Computed values

formula	symmetry	theory	remark	result
Mg3Mo2H18 (magnesium molybdenum hydride)	P-3	r2SCANh	-	energy to give off H2 0.10 eV per molecule; mass that the first step gives off as H2 4.27 %
Li14Rh3Be2H11 (lithium rhodium beryllium hydride)	I4mm	DFT (r2SCAN)	the crystal is unstable	energy to give off H2 1.69 eV per molecule